Computed values

According to optPBE-vdW, ordered CsRb0.5K0.5ClF in P2/m, no. 10 (remark: doubtful: the cell and its end members may not have kept one structure) has a ΔH_mix relative to Cs2RbKF4 (P2/m) and Cs2RbKCl4 (P2/m) of 99.05 meV per atom.